Simulation summary

tetragonal PdTiZr (space group No. 107) by r²SCAN => intensity reflection coefficient at 450 nm 63 %, intensity reflection coefficient at 550 nm 65 %, intensity reflection coefficient at 633 nm 65 %, intensity reflection coefficient at 650 nm 66 %
tetragonal Rh₅Fe₄ (space group No. 139) by r²SCAN => intensity reflection coefficient at 450 nm 67 %, intensity reflection coefficient at 550 nm 69 %, intensity reflection coefficient at 633 nm 66 %, intensity reflection coefficient at 650 nm 66 %
tetragonal Ga₃AuRu₂ (space group No. 123) by r²SCAN => intensity reflection coefficient at 450 nm 46 %, intensity reflection coefficient at 550 nm 47 %, intensity reflection coefficient at 633 nm 49 %, intensity reflection coefficient at 650 nm 49 %
tetragonal Ga₁₀PdY₂ (space group No. 139) by r²SCAN => intensity reflection coefficient at 450 nm 62 %, intensity reflection coefficient at 550 nm 63 %, intensity reflection coefficient at 633 nm 63 %, intensity reflection coefficient at 650 nm 64 %
hexagonal Co₃ScB₂ (space group No. 191) by r²SCAN => intensity reflection coefficient at 450 nm 46 %, intensity reflection coefficient at 550 nm 51 %, intensity reflection coefficient at 633 nm 56 %, intensity reflection coefficient at 650 nm 57 %
tetragonal GaLaGe₂ (space group No. 123) by r²SCAN => intensity reflection coefficient at 450 nm 66 %, intensity reflection coefficient at 550 nm 72 %, intensity reflection coefficient at 633 nm 78 %, intensity reflection coefficient at 650 nm 78 %
cubic Zn₆Rh (space group No. 225) by r²SCAN => intensity reflection coefficient at 450 nm 51 %, intensity reflection coefficient at 550 nm 41 %, intensity reflection coefficient at 633 nm 58 %, intensity reflection coefficient at 650 nm 56 %
Ba3Si4 (space group Immm) by r²SCAN => intensity reflection coefficient at 450 nm 37 %, intensity reflection coefficient at 550 nm 34 %, intensity reflection coefficient at 633 nm 31 %, intensity reflection coefficient at 650 nm 31 %
Sr2AuO3 (space group Immm) by r²SCAN => intensity reflection coefficient at 450 nm 20 %, intensity reflection coefficient at 550 nm 21 %, intensity reflection coefficient at 633 nm 38 %, intensity reflection coefficient at 650 nm 40 %
orthorhombic Al₇Pd₅Y (space group No. 44) by r²SCAN => intensity reflection coefficient at 450 nm 46 %, intensity reflection coefficient at 550 nm 55 %, intensity reflection coefficient at 633 nm 60 %, intensity reflection coefficient at 650 nm 61 %
tetragonal AgZr₄Sc₅ (space group No. 123) by r²SCAN => intensity reflection coefficient at 450 nm 52 %, intensity reflection coefficient at 550 nm 53 %, intensity reflection coefficient at 633 nm 56 %, intensity reflection coefficient at 650 nm 56 %
tetragonal Zn₄AuIr₃ (space group No. 139) by r²SCAN => intensity reflection coefficient at 450 nm 54 %, intensity reflection coefficient at 550 nm 55 %, intensity reflection coefficient at 633 nm 57 %, intensity reflection coefficient at 650 nm 58 %
trigonal Zn₂Au₂MgSr (space group No. 164) by r²SCAN => intensity reflection coefficient at 450 nm 42 %, intensity reflection coefficient at 550 nm 67 %, intensity reflection coefficient at 633 nm 65 %, intensity reflection coefficient at 650 nm 68 %
tetragonal PaCoON (space group No. 123) by r²SCAN => intensity reflection coefficient at 450 nm 33 %, intensity reflection coefficient at 550 nm 35 %, intensity reflection coefficient at 633 nm 30 %, intensity reflection coefficient at 650 nm 30 %
HfGa (space group Cmcm) by r²SCAN => intensity reflection coefficient at 450 nm 37 %, intensity reflection coefficient at 550 nm 44 %, intensity reflection coefficient at 633 nm 46 %, intensity reflection coefficient at 650 nm 47 %
tetragonal SnRh₈ (space group No. 139) by r²SCAN => intensity reflection coefficient at 450 nm 71 %, intensity reflection coefficient at 550 nm 72 %, intensity reflection coefficient at 633 nm 74 %, intensity reflection coefficient at 650 nm 75 %